First-principles data

With CAM-B3LYP, we obtain for KCdN₃O₆ (space group R3, No. 146) a calculated band gap Eg of 7.60 eV. With PBEsol+SOC, we obtain for the V-Fe-Cu compound VFe₅Cu₂ (space group I4/mmm, No. 139) (remark: doubtful) a mean density of states in a window of roughly ±0.2 eV centred on EF of 0.998 states/eV per atom, a largest single-site spin moment (m_max) of 2.260 μB and a maximum absolute site-resolved orbital moment m_orb of 0.057 μB. With DFT-PBEsol, we obtain for Mo4Au3O12 (space group Im-3) a mean density of states in a window of roughly ±0.4 eV centred on EF of 0.314 states/eV per atom. Calculations on the Ag-Ru compound AgRu (space group P4/mmm, No. 123) with SevenNet-l3i5 (machine-learned potential) yield an atomic volume of 15.7 A^3/atom. Calculations on Ag₂HfSSe₂ (space group C2/m, No. 12) with OFR2 yield a calculated band gap Eg of 0.82 eV. With PBEsol+DMFT, we obtain for the strontium nickel copper phosphide Sr₂NiCuP₂ (space group P-6m2, No. 187) a largest local d moment surviving at long times in the paramagnet of 0.135 μB, a highest instantaneous on-site magnetic moment of the d electrons of 0.945 μB and an effective mass enhancement of 1.334. With hybrid DFT (HSE06), we obtain for the Os-Ru-Rh compound OsRuRh₈ (space group P2/m, No. 10) (-1% biaxial strain parallel to (100)) a strain energy Es of 5.704 meV per atom and an average in-plane stress (tensile positive) of -7.061 GPa. With r2SCAN+D3(BJ), we obtain for the tungsten vanadium tin sulfide W₂VSnS₈ (space group Imm2, No. 44) (-1.5% biaxial strain parallel to (010)) an a-axis lattice constant of 3.217 Å, a lattice parameter b of 24.65 Å, a unit-cell edge length c of 5.612 Å, a calculated density of 5.923 g/cm^3, a nearest-neighbor distance averaged over all atoms of 2.407 Å and a shortest bond length from S to its first coordination sphere of 2.366 Å. Calculations on Sn₄C₂TeSe (space group P-6m2, No. 187) with DFT (r2SCAN) yield an atomic volume of 20.3 A^3/atom. Calculations on Sr₂Mo₂CP₂ (space group C2/m, No. 12) (same cell size and shape as Sr₂Mn₂CP₂) with DFT (r2SCAN) yield a mean density of states in a window of roughly ±0.2 eV centred on EF of 0.560 states/eV per atom. With PBEsol+SOC, we obtain for AgCu₂AsSe₄ (space group P-42m, No. 111) a mean density of states in a window of roughly ±0.2 eV centred on EF of 0.626 states/eV per atom. With GAM, we obtain for Cs3RhCl6 (space group R-3) a ΔHf of -1.44 eV/atom. With PET-OMat-S (machine-learned potential), we obtain for the Co-Ni compound CoNi₅ (space group P4/mmm, No. 123) (+1% biaxial strain parallel to (001)) an atomic volume of 10.9 A^3/atom. With r2SCAN+D3(BJ), we obtain for C₂H₄Sb₄ (space group P2₁/c, No. 14) an a-axis lattice constant of 3.623 Å, a lattice parameter b of 16.51 Å, a unit-cell edge length c of 12.34 Å, a calculated density of 4.784 g/cm^3, a nearest-neighbor distance averaged over all atoms of 1.909 Å and a ∠(a, c) of the conventional cell of 104.4 degrees. With DD-RSH-CAM, we obtain for SrH₄O₂Br₂ (space group C2/m, No. 12) a calculated band gap Eg of 8.44 eV. Calculations on ordered Hg₀.₅Zn₀.₅Se (space group P-4m2, No. 115) (Pm site ordering, fraction of unlike pairs = 67%) with DFT-PBEsol yield an atomic volume of 25.5 A^3/atom.